Simulation summary

HCOOH adsorbed on α-cristobalite SiO2(101) with 2.4 OSiMe3 and 2.4 OH per nm² (coverage 0.61 per nm², intact) was studied in r2SCAN+rVV10 (remark: not checked against measurements; distant slab atoms move, so it may depend on the cell's size; one of several forms of this termination; at best metastable, as a reacted form is lower in r2SCAN+rVV10), where its adsorption energy, defined as E(adsorbate/surface) − E(surface) − E(free adsorbate) equals -0.78 eV.